* portlandite (CaH2O2): PBE+D3(BJ) (remark: doubtful) birefringence (ne − no) -0.067; vs experiment: size of the birefringence = 0.029 (portlandite, optically negative)
* Sr2ZrTiO6 [P4/mmm]: DFT (r2SCAN) (remark: doubtful: it includes the strain energy of another functional's geometry) enthalpy of formation -3.5 eV/atom
* C [Fd-3m], +2% biaxial strain in the (110) plane: DFT (PBE) lowest q = 0 optical phonon frequency ν_opt (minus sign if imaginary) 1220 cm^-1
* Na2ThN2 [P-3], at 6 GPa: DFT (r2SCAN) volume per atom 15 Å3/atom
* Sn5S3Se2 [R-3m]: MACE-MPA-0 (machine-learned potential) volume per atom 26 Å3/atom
* CdGeO3 [R-3c], -1% biaxial strain in the (0001) plane: WC directionally averaged hole effective mass (harmonic mean) 1.847 m0
* Hf2MoWFe8 [P3m1]: DFT (LDA) (remark: doubtful) calculated band gap 0.0 eV
* HfZr2NbO8 [Pmm2], -1% biaxial strain in the (001) plane: DFT (PBEsol) a 3.529 angstrom, b-axis lattice constant 3.529 angstrom, c lattice constant 10.26 angstrom, density 7.560 g cm⁻³, average nearest-neighbour interatomic distance 2.052 angstrom, minimum distance from Hf to its nearest neighbors 2.051 angstrom